Simulation summary

* polar orthorhombic (Pca21) ZrO2 with Ca on 6.25% of the cation sites and W on 6.25% of the cation sites, stress-free, one quasi-random Zr28Ca2W2O64 cell, uniform polarization reversal with the polar and spacer layers swapping roles: r2SCAN+rVV10 (remark: not checked against measurements) switching barrier 27.6 meV per formula unit, energy of the reversed state relative to the start, with the dopants left in place -3.6 meV per formula unit, spontaneous polarization (half the charge switched along c) 53.1 μC/cm²
* polar orthorhombic (Pca21) HfO2 with Mg on 6.25% of the cation sites and compensating vacancies on 3.12% of the O sites, (001) thin film, in-plane biaxial strain -2%, one Hf30Mg2O62 quasirandom supercell, homogeneous ferroelectric switching with the path passing through the tetragonal polymorph: r2SCAN (remark: not checked against measurements; the tetragonal structure is distorted) switching barrier 49.5 meV per formula unit, energy of the reversed state relative to the start, with the dopants left in place 7.5 meV per formula unit, spontaneous polarization (half the charge switched along c) 50.1 μC/cm²
* wurtzite GaN with Sr on 12.5% of the cation sites and Hf on 12.5% of the cation sites, stress-free, one quasi-random Ga36Sr6Hf6N48 cell, uniform polarization reversal through the layered hexagonal structure: r2SCAN+rVV10 (remark: not checked against measurements) switching barrier 327.8 meV per formula unit, energy of the reversed state relative to the start, with the dopants left in place -5.7 meV per formula unit, spontaneous polarization (half the charge switched along c) 118.5 μC/cm²
* polar orthorhombic (Pca21) HfO2 with Mg on 3.12% of the cation sites and W on 3.12% of the cation sites, unstressed, one Hf30MgWO64 SQS, +P to −P along the lowest unconstrained path located, 32 f.u. switched: HSE06 on r2SCAN+rVV10 geometries (remark: not checked against measurements) switching barrier 66.2 meV per formula unit
* polar orthorhombic (Pca21) Hf0.5Zr0.5O2, (101) film at 0% biaxial strain, one quasi-random Hf16Zr16O64 cell, uniform polarization reversal with the polar and spacer layers swapping roles: PBEsol (remark: not checked against measurements; another path to the same state is lower) switching barrier 71.7 meV per formula unit
* wurtzite ZnO with Na on 8.33% of the cation sites and Al on 8.33% of the cation sites, stress-free, one quasi-random Zn40Na4Al4O48 cell, uniform polarization reversal through the layered hexagonal structure: r2SCAN+rVV10 (remark: not checked against measurements) switching barrier 68.4 meV per formula unit, energy of the reversed state relative to the start, with the dopants left in place 3.0 meV per formula unit, spontaneous polarization (half the charge switched along c) 84.2 μC/cm²
* Zn and Ge co-doped wurtzite GaN (16.7% and 16.7% of cation sites, respectively), fully relaxed, one Ga32Zn8Ge8N48 SQS, uniform switching through the layered hexagonal (P6_3/mmc) structure: r2SCAN (remark: not checked against measurements) switching barrier 466.4 meV per formula unit, energy of the reversed state relative to the start, with the dopants left in place 0.4 meV per formula unit, spontaneous polarization (half the charge switched along c) 133.8 μC/cm²
* polar orthorhombic (Pca21) ZrO2 with Zn on 3.12% of the cation sites and compensating vacancies on 1.56% of the O sites, +2% biaxially strained (001) film, disorder represented by a single Zr31ZnO63 SQS, concerted polarization flip, polar and spacer layers exchanging roles: LDA (remark: not checked against measurements) switching barrier 24.1 meV per formula unit, energy of the reversed state relative to the start, with the dopants left in place 13.8 meV per formula unit, spontaneous polarization (half the charge switched along c) 45.7 μC/cm²
* Mg and Ti co-doped wurtzite AlN (16.7% and 16.7% of cation sites, respectively), -1% biaxially strained (0001) film, disorder represented by a single Al32Mg8Ti8N48 SQS, concerted polarization flip through the flat-layered hexagonal structure: HSE06 on r2SCAN+rVV10 geometries (remark: not checked against measurements) switching barrier 326.7 meV per formula unit
* wurtzite AlN with Hf on 6.25% of the cation sites and compensating vacancies on 2.08% of the cation sites, (0001) film at -2% biaxial strain, one quasi-random Al44Hf3N48 cell, lowest unconstrained path found for polarization reversal in 48 formula units: LDA (remark: not checked against measurements) switching barrier 85.7 meV per formula unit
* polar orthorhombic (Pca21) ZrO2 with Y on 3.12% of the cation sites and V on 3.12% of the cation sites, stress-free, one quasi-random Zr30YVO64 cell, lowest unconstrained path found for polarization reversal in 32 formula units: r2SCAN (remark: not checked against measurements) switching barrier 16.7 meV per formula unit
* polar orthorhombic (Pca21) HfO2 with La on 6.25% of the cation sites and compensating vacancies on 1.56% of the O sites, (001) film at +1% biaxial strain, one quasi-random Hf30La2O63 cell, lowest unconstrained path found for polarization reversal in 32 formula units: r2SCAN+rVV10 (remark: not checked against measurements) switching barrier 36.2 meV per formula unit
* polar orthorhombic (Pca21) HfO2 with Gd on 12.5% of the cation sites and compensating vacancies on 3.12% of the O sites, (111) film at -2% biaxial strain, one quasi-random Hf28Gd4O62 cell, uniform polarization reversal with the polar and spacer layers swapping roles: LDA (remark: not checked against measurements; includes an atom's hop to another site) switching barrier 56.4 meV per formula unit, energy of the reversed state relative to the start, with the dopants left in place 51.8 meV per formula unit, spontaneous polarization (half the charge switched along c) 46.7 μC/cm²
* polar o-Hf0.5Zr0.5O2 co-doped with cation-site Y (12.5%) and anion-site F (6.25%), fully relaxed, one Hf14Zr14Y4O60F4 SQS, uniform shift-across (SA) switching path through Pbcm, O passing through the cation planes: r2SCAN+rVV10 (remark: not checked against measurements) switching barrier 141.7 meV per formula unit, energy of the reversed state relative to the start, with the dopants left in place 6.4 meV per formula unit, spontaneous polarization (half the charge switched along c) 64.1 μC/cm²
* Be and Si co-doped wurtzite AlN (25% and 25% of cation sites, respectively), fully relaxed, one Al24Be12Si12N48 SQS, uniform switching through the layered hexagonal (P6_3/mmc) structure: HSE06 on r2SCAN+rVV10 geometries (remark: not checked against measurements) switching barrier 360.5 meV per formula unit